{"compound": "WVBa2O6", "space_group": "Fm-3m", "method": "r²SCAN", "formation energy per atom [eV atom⁻¹]": -2.91}
{"compound": "BiSnI2", "space_group": "R-3m", "method": "r²SCAN", "V/N [A^3/atom]": 42.2}
{"compound": "defect chalcopyrite Al2CdTe4", "method": "GGA-PBE", "V/N [A^3/atom]": 33.7}
{"compound": "Rh2EuP2", "space_group": "I4/mmm", "method": "r²SCAN", "net magnetization [Bohr magnetons per atom]": 0.00}